PBEsol ΔSCF on r2SCAN+rVV10 geometries gives a C atom (in C3H9Si; bonded to 3 H and Si; one of 3 alike) of reacted SiMe3F (split into C3H9Si (on O) and F (on Zr)) on bare, unpassivated (-111) surface of the monoclinic polymorph of ZrO2 (θ = 0.75 nm⁻²) (remark: its lab check passed, but had no case like this; other products may be lower) a core-level C 1s binding energy (from the vacuum level of the adsorbate-free surface, calibrated to one measured line) of 289.20 eV.
PBEsol on HSE06 geometries predicts that Zn on Sn's site next to interstitial H in rutile SnO2 (P42/mnm) (charge 0, spin 1/2, about C1 symmetry, nucleus: Sn with 6 O at 2.01 to 2.15 Å, 2.15 Å from the atom with the most spin) (remark: the isotropic part lacks core polarization) has an isotropic ¹¹⁹Sn hyperfine coupling a of 169 MHz and an axial ¹¹⁹Sn hyperfine coupling b (A∥ = a + 2b) of 3.79 MHz.